Calculated properties

Calculations on Rb3Np3ZrS8 (R-3m) with r2SCAN+rVV10 yield an effective mass of electrons in the (001) plane of 0.33 m₀ and a me*[001] of 1.4 m₀.
With r2SCAN, we obtain for Ag2BiSnSe4 (R3m) an average Bader charge of Ag of 0.41 e, an average Bader charge of Bi of 1.07 e, an average Bader charge of Sn of 0.96 e and an average Bader charge of Se of -0.71 e.